Calculated properties

In experiments on PdSn (B31, Pnma), the band gap is 0 eV (a metal, no gap). We ran DFT (LDA) on PdSn (P6_3/mmc) and found that its computed band gap is 0.00 eV.